| Formula | System | Theory | Remark | Infrared intensity (per cell, field normal to the surface) [km/mol] |
|---|---|---|---|---|
| InGaZnO₄ (amorphous, surface OH: 6.9 nm⁻²) | band of the antisymmetric Si-Cl stretch of Cl bonded to Si (3 modes per cell) at the reacting site after the step O-H* + Si2Cl6 → O-Si(SiCl3)Cl2* + HCl (SiCl3 = trichlorosilyl), computational cell 1.2 nm² in area | DFT-PBEsol | not checked against measurements; one small patch, and a learned potential made the glass; the product may have lower forms | 60 |
| amorphous SiO2 with 4.1 OH per nm² | band of the N-C stretch of CH2 bonded to C and N (mixed with the N-C stretch of CH3 bonded to N; the higher in wavenumber of 2 such; one mode per cell) at the reacting site before the step (O)2Hf(NEtMe)2* + H2O → (O)2Hf(NEtMe)(OH)* + HNEtMe (earlier: Hf(NEtMe)4 binds at O-H and loses NEtMe as HNEtMe, then the grafted group loses NEtMe as HNEtMe to another O-H), 1.5 nm² cell | rev-vdW-DF2 | not checked against measurements; one small patch, and a learned potential made the glass | 2.3 |
| clean Mo(110) surface | band of the antisymmetric C-H stretch of CH3 bonded to In (2 modes per cell) at the reacting site after the step InMe3 → InMe2* + Me*, computational cell 1.1 nm² in area | DFT-PBEsol | not checked against measurements; the product may have lower forms | 0.1 |
| hydroxylated m-ZrO₂(001) surface at a bridging OH coverage of 7.5 nm⁻² | band of the symmetric Si-C stretch of CH3 bonded to Si (one mode per cell) at the reacting site after the step O-H* + SiMe3(NMe2) → O-SiMe3* + HNMe2, computational cell 1.1 nm² in area | r²SCAN+rVV10 | not checked against measurements; the product may have lower forms | 0.5 |
| clean Si(001)-2×1 | band of the Si-O stretch of OH bonded to Si (mixed with the motion of the slab's own bonds; bend of OH bonded to Si; one mode per cell) at the reacting site after the step H2O(g) → OH* + H* (at the two atoms of one dimer (bare Si and bare Ge)), 2.4 nm² cell | DFT-PBEsol | not checked against measurements; the product may have lower forms | 0.8 |
| Si₀.₂₅Ge₀.₇₅(001) slab with 2×1 reconstruction and H passivation of the remaining surface sites | band of the rock of BH2 bonded to two Si (mixed with the twist of BH2 bonded to two Si; one mode per cell) at the reacting site after the step B2H6(g) → BH3* + BH3(g) (at the two atoms of one dimer (bare Si and bare Si)), computational cell 2.5 nm² in area | rev-vdW-DF2 | not checked against measurements; the product may have lower forms | 0.0 |
| β-Si3N4(0001) with 6.0 NH2 and 6.0 NH per nm² | band of the antisymmetric N-H stretch of weakly hydrogen-bonded NH2 bonded to Si (2 modes per cell) at the reacting site after the step N-MoF5* + NH3 → N-MoF4(NH2)* + HF (earlier: MoF6 binds at N-H and loses F as HF; one surface proton had also moved), 1.5 nm² cell | rev-vdW-DF2 | not checked against measurements; the product may have lower forms | 8.7 |
| Al₂O₃ (amorphous, surface OH: 7.2 nm⁻²) | band of the bend of OH bonded to three Al (the higher in wavenumber of 2 such; one mode per cell) at the reacting site before the step O-H* + HfCl4 → O-HfCl3* + HCl, computational cell 1.1 nm² in area | rev-vdW-DF2 | not checked against measurements; one small patch, and a learned potential made the glass; other bonds also changed, which the equation doesn't show | 0.0 |